Calculated properties

| Formula | Space group | Method | Result |
|---|---|---|---|
| tetragonal Co2CrGa | P4/mmm, No. 123 | r2SCAN meta-GGA | mean Bader basin volume V_Bader of Co 12.2 Å^3; mean Bader basin volume V_Bader of Cr 9.9 Å^3; mean Bader basin volume V_Bader of Ga 11.8 Å^3 |
| CoZnSn | P21/m | r2SCAN meta-GGA | mean Bader basin volume V_Bader of Co 13.3 Å^3; mean Bader basin volume V_Bader of Zn 14.4 Å^3; mean Bader basin volume V_Bader of Sn 22.2 Å^3 |